With rev-vdW-DF2, we obtain for adsorbed O2 on tetragonal WSi2(112) (Si termination, 12.9 O/nm² preadsorbed) (1.24 nm² of surface per periodic cell) (remark: this method missed its lab check on clean surfaces; the surface itself rearranges; the layer rearranges into a higher form than its reference, and a lower one may exist; it may split as it lands; may include a further rebuilding of the surface) an adsorption energy, with more negative values meaning stronger binding of -2.62 eV.
Calculations on OH on unpassivated NiO(100) (molecularly adsorbed at 0.73 per nm²) with HSE06-D3//r2SCAN+rVV10 (remark: not checked against measurements; the gap nearly closes, so it's sensitive to the cell and method; no Hubbard U) yield an Ead (negative values indicate attraction to the surface) of -1.12 eV.
With r2SCAN+rVV10//rev-vdW-DF2, we obtain for H2 adsorbed on the Rh(111) surface precovered with 4.0 × 10^14 CHC/cm² (1.01 nm² of surface per periodic cell) (remark: the same calculation in rev-vdW-DF2 missed its lab check on clean surfaces; the surface itself rearranges; an adsorbed state may be short-lived; the slab's lower magnetic state isn't used) an adsorption energy, with more negative values meaning stronger binding of -0.45 eV.
Calculations on DMAS on bare RuO2(110) (molecularly adsorbed at 0.85 per nm²) with rev-vdW-DF2 (remark: the same calculation in r2SCAN+rVV10 missed its lab check; at best metastable, as a reacted form is lower in r2SCAN+rVV10) yield an Ead (negative values indicate attraction to the surface) of -1.76 eV.
With ωB97M-V//r2SCAN+rVV10, we obtain for AsH3 adsorbed on H-terminated Si(110), with one H on each top Si atom (molecularly adsorbed at 0.80 per nm²) (remark: not checked against measurements) an Ead (negative values indicate attraction to the surface) of -0.17 eV.
Calculations on Ru(MeCp)2 adsorbed on Ru(0001) precovered with 1.3 (MeCp) per nm² (1.59 nm² of surface per periodic cell) with r2SCAN+rVV10//rev-vdW-DF2 (remark: the same calculation in rev-vdW-DF2 missed its lab check on clean surfaces) yield an adsorption energy, with more negative values meaning stronger binding of -1.30 eV and a change in adsorption energy relative to the clean surface (positive = weaker binding) of 0.34 eV.
With RPBE-D3//r2SCAN+rVV10, we obtain for SiH3(NiPr2) on α-cristobalite SiO2(101) with 4.9 F/nm² (molecularly adsorbed at 0.61 per nm²) (remark: not checked against measurements) an Ead (negative values indicate attraction to the surface) of -0.45 eV.
Calculations on Al(N(CH3)2)2(Me-amd) adsorbed on Al/Cu-terminated θ-CuAl2(101) (Me-amd: N,N'-dimethylacetamidinate) with RPBE//rev-vdW-DF2 (remark: the same calculation in rev-vdW-DF2 missed its lab check) yield an adsorption energy, with more negative values meaning stronger binding of -0.13 eV and an E_form using solid Al and CH4, NH3 and H2 gases as references of 8.59 eV.
Calculations on SiMe3Cl adsorbed on GaN(10-10), with one OH on each top Ga and one H on each top N (molecularly adsorbed at 1.01 per nm²) with RPBE-D3//r2SCAN+rVV10 (remark: not checked against measurements; at best metastable, as a reacted form is lower in r2SCAN+rVV10) yield an Ead (negative values indicate attraction to the surface) of -0.49 eV.
With rev-vdW-DF2, we obtain for Pt(CH3)2(CO)2 on the Si-terminated PtSi(011) surface (axes b < a < c) with a precoverage of 5.7 Cl per nm² (1.58 nm² of surface per periodic cell) (remark: this method missed its lab check on clean surfaces; the surface itself rearranges) an adsorption energy, with more negative values meaning stronger binding of -0.38 eV.
Calculations on Al(CH3CH(CH2)CH3)3 adsorbed on Al-terminated RuAl(100) precovered with 3.7 Cl per nm² (1.61 nm² of surface per periodic cell) with RPBE//rev-vdW-DF2 (remark: the same calculation in rev-vdW-DF2 missed its lab check on clean surfaces) yield an adsorption energy, with more negative values meaning stronger binding of 0.77 eV and a change in adsorption energy relative to the clean surface (positive = weaker binding) of 0.57 eV.
Calculations on Zr(NMe2)4 adsorbed on aminated monoclinic HfO2(001), with 3.8 bridging NH2 and 3.8 bridging OH per nm² (molecularly adsorbed at 0.95 per nm²) with RPBE-D3//r2SCAN+rVV10 (remark: not checked against measurements; partly dissociated, with a bond stretched by over 18%; the surface is metastable, as it has a lower form) yield an Ead (negative values indicate attraction to the surface) of -1.19 eV.
With RPBE-D3//r2SCAN+rVV10, we obtain for OH adsorbed on hydroxylated MgO(111), with 13.1 bridging OH per nm² (molecularly adsorbed at 1.09 per nm²) (remark: not checked against measurements; the gap nearly closes, so it's sensitive to the cell and method) an Ead (negative values indicate attraction to the surface) of -0.96 eV.
With r2SCAN+rVV10//rev-vdW-DF2, we obtain for CH3NH2 surface species on a Ni2Al3(10-11) slab with aluminum termination (remark: the same calculation in rev-vdW-DF2 missed its lab check) an adsorption energy, with more negative values meaning stronger binding of -1.41 eV and a formation energy relative to CH4(g), NH3(g) and H2(g) of -0.27 eV.
With rev-vdW-DF2, we obtain for Ta(CH3)3Cl2 adsorbed on the CH3-precovered Al-terminated Al3Ta(110) surface (7.2 CH3/nm²) (1.4 nm² of surface per periodic cell) (remark: this method missed its lab check on clean surfaces; the layer has a lower arrangement that the search missed) an adsorption energy, with more negative values meaning stronger binding of -0.36 eV.
With rev-vdW-DF2//r2SCAN+rVV10, we obtain for Mo(CO)6 adsorbed on freestanding monolayer h-BN (molecularly adsorbed at 0.74 per nm²) (remark: not checked against measurements) an Ead (negative values indicate attraction to the surface) of -0.33 eV.